compound	space group	functional	result	experiment
KHg2	P6/mmm	r²SCAN	volumetric mass density 7.85 g cm⁻³; formation energy ΔEcp relative to the most competing phases 17 meV atom⁻¹; cohesive energy (E_coh) 0.88 eV per atom; DOS at the Fermi level 0.51 per eV per atom	KHg2 (α, KHg2 type, orthorhombic, Imma): density = 7.95 g/cm³
Fe₂CdO₄	R3m, No. 160	r2SCAN+U	largest local moment 3.94 μ_B; spontaneous magnetization 0.70 T; energy by which FM order is favored over the best competing order -101 meV per magnetic atom	-